DFT results

LaIrPtSi2 in P4/nmm by vdW-DF2 → calculated band gap 0.00 eV
tetragonal Cu4FeAl5 in P4/mmm, No. 123 by EAM (force field) → volume 13.9 Å³/atom
Mg5Pd4Pt in P4/mmm by WC (remark: doubtful) → density of states within about 0.2 eV of the Fermi level 0.273 states/eV per atom
rhombohedral HfNb2Si2C5 in R3m, No. 160, -3% biaxial strain in the (0001) plane by r²SCAN → density of states within about 0.2 eV of the Fermi level 0.379 states/eV per atom, energy relative to the unstrained cell 29.48 meV/atom, mean in-plane stress, positive in tension -12.51 GPa